Computed values

ordered Hf0.4Zr0.6O2 (R-3m), +1.5% biaxial strain in the (11-20) plane | DFT-PBE | theoretical smallest direct gap: 3.547 eV
LaH3O3 (P6_3), on the lattice of YH3O3 | DFT-PBEsol | theoretical smallest direct gap: 4.770 eV
Ti2NbGe6 (C222) | DFT (r2SCAN) | lattice constant a: 4.943 Å | lattice constant b: 8.549 Å | lattice constant c: 6.768 Å | density: 7.250 g/cm³ | mean distance to the nearest neighbour: 2.660 Å | shortest distance from Ge to its first shell of neighbours: 2.647 Å
ordered SnSe0.5Te0.5 (P4/mmm), at 1.5 GPa | DFT (LDA) | volume: 27.4 Å³ per atom